Crystal  Symmetry  Case  Functional  Remark  Result
NbMo₅Pt₂  P-4m2, No. 115  neutral vacant molybdenum site (site 1 of 2), 32-atom simulation cell  HSE06  -  N(E) within ~0.4 eV of E_F 0.802 states/eV per atom
Hf₃C₂  C2/m, No. 12  -  SCAN+rVV10  -  N(E) within ~0.4 eV of E_F 0.445 states/eV per atom
BaCaSb  P4/nmm, No. 129  (100) face, film thickness 7.4 Å  LDA  -  N(E) within ~0.2 eV of E_F 1.215 states/eV per atom
Ti₂VC  P6₃/mmc, No. 194  (11-20) face, film thickness 4.4 Å  r2SCAN+rVV10  -  N(E) within ~0.2 eV of E_F 0.731 states/eV per atom
HfTa₂NbC₄  Pmm2, No. 25  -  r²SCAN  -  unit-cell edge length a 3.185 Å; b-axis lattice constant 4.504 Å; unit-cell edge length c 6.387 Å
BaPdCl₄  Pbcn, No. 60  (010) face, film thickness 12.4 Å  PBEsol  -  conduction band minimum below the vacuum level 4.2 eV
Ba₅Sb₄  P2₁/c, No. 14  sulfur-for-antimony substitution (7-fold site), substituted fraction x = 1/16  r²SCAN  -  cell spin magnetic moment 1 μ_B
Cs₄Cl₃F  Pm-3m, No. 221  -  PBEsol  doubtful: the cell and its end members may not have kept one structure  energy relative to the composition-weighted average of CsF and CsCl in their Fm-3m forms 57.24 meV atom⁻¹
Ni₂AuInSb  P3m1, No. 156  neutral nickel self-interstitial, 45-atom supercell, referenced to the pure elements  r²SCAN  -  formation enthalpy 0.2 eV
Zr₅TaGe₄  P4/m, No. 83  -  PBEsol  -  formation enthalpy -0.8 eV atom⁻¹
Ca₄Ga₂Al  R-3m, No. 166  (0001) face, film thickness 16.7 Å  WC  -  N(E) within ~0.2 eV of E_F 0.543 states/eV per atom
Ga₃AlP₄  P-1, No. 2  neutral vacant gallium site (site 3 of 3), 32-atom simulation cell  PBEsol  doubtful: the moment doesn't fit the electron count, so bands are partly filled on this k-mesh  cell spin magnetic moment 0.556 μ_B; maximum local spin moment 0.079 μ_B
Ti₃Al₂  R-3m, No. 166  neutral vacant titanium site (next to 6 Al and 8 Ti), 35-atom simulation cell  PBEsol  -  N(E) within ~0.4 eV of E_F 0.997 states/eV per atom; cell spin magnetic moment 0.000 μ_B; maximum local spin moment 0.000 μ_B
Fe₅PtPd₃Ni  P4mm, No. 99  -  HSE03  -  magnetization M 1.8 μB/atom
LaRhBN  P4/nmm  Y substituting for La, 1 in 8  HSE06  -  N(E) within ~0.4 eV of E_F 0.136 states/eV per atom
BeAg₂SnS₄  I-42m, No. 121  (100) face, film thickness 10.5 Å  HISS  -  ionization potential 6.2 eV